At the anisotropic Eliashberg theory in r²SCAN level, Mg2CdB2 (space group R-3m) (spin-orbit: if heavy) shows a superconducting temperature by anisotropic Eliashberg theory in r2SCAN, with any correction for spin-orbit coupling of 14.7 K.

According to anisotropic Eliashberg theory in r²SCAN, Sc3GaO (space group Pm-3m) (spin-orbit: if heavy) has a superconducting temperature by anisotropic Eliashberg theory in r2SCAN, with any correction for spin-orbit coupling of 0.4 K.

According to anisotropic Eliashberg theory in r²SCAN, Ti6O (space group P-31c) has a superconducting temperature by anisotropic Eliashberg theory in r2SCAN, with any correction for spin-orbit coupling of 1.6 K.

At the anisotropic Eliashberg theory in r²SCAN level, Sc3Nb4C3N4 (space group R-3m) (spin-orbit: if heavy) shows a superconducting temperature by anisotropic Eliashberg theory in r2SCAN, with any correction for spin-orbit coupling of 14.3 K.

At the anisotropic Eliashberg theory in r²SCAN level, Ti2MoCu (space group P4/mmm) (spin-orbit: if heavy) shows a superconducting temperature by anisotropic Eliashberg theory in r2SCAN, with any correction for spin-orbit coupling of 4.3 K.

According to anisotropic Eliashberg theory in r²SCAN, Mg2TiB6 (space group P6/mmm) (spin-orbit: if heavy) has a superconducting temperature by anisotropic Eliashberg theory in r2SCAN, with any correction for spin-orbit coupling of 40.7 K.

According to anisotropic Eliashberg theory in r²SCAN, aluminum diboride (space group P6/mmm) (spin-orbit: if heavy) has a superconducting temperature by anisotropic Eliashberg theory in r2SCAN, with any correction for spin-orbit coupling of 4.2 K.

According to anisotropic Eliashberg theory in r²SCAN, Si3B11 (space group Cm) (spin-orbit: if heavy) has a superconducting temperature by anisotropic Eliashberg theory in r2SCAN, with any correction for spin-orbit coupling of 6.3 K.